cubic SrLu2O4 (space group #227) (ion: Sb3+) was studied in r2SCAN with spin-orbit coupling, ΔSCF scaled to measurement, where its energy of Sb³⁺'s A band in absorption equals 3.66 eV and its energy of Sb³⁺'s emission equals 1.10 eV.